r²SCAN predicts that intermetallic LuAgSn (space group P6₃mc) (constrained to the ScAgSn lattice) has a phonon contribution to the basal-plane electrical resistivity at 300 K of 16.61 uOhm cm, a phonon-limited resistivity along the c axis at 300 K of 48.44 uOhm cm, an electron-phonon interaction constant lambda of 0.092 and an electron mean free path at 300 K of 28.47 nm.
r²SCAN predicts that CaNiSn3 (space group I4mm) has a phonon contribution to the basal-plane electrical resistivity at 300 K of 22.99 uOhm cm, a phonon-limited resistivity along the c axis at 300 K of 27.15 uOhm cm, an electron-phonon interaction constant lambda of 0.366 and an electron mean free path at 300 K of 9.154 nm.
r²SCAN gives ordered AlW₀.₅Mo₀.₅ (space group P4mm) a phonon contribution to the basal-plane electrical resistivity at 300 K of 11.32 uOhm cm, a phonon-limited resistivity along the c axis at 300 K of 27.85 uOhm cm, an electron-phonon interaction constant lambda of 0.281 and an electron mean free path at 300 K of 10.38 nm.
r²SCAN gives intermetallic Au₂AgZn (space group P4/mmm) a phonon contribution to the basal-plane electrical resistivity at 300 K of 5.029 uOhm cm, a phonon-limited resistivity along the c axis at 300 K of 6.257 uOhm cm, an electron-phonon interaction constant lambda of 0.339 and an electron mean free path at 300 K of 17.81 nm.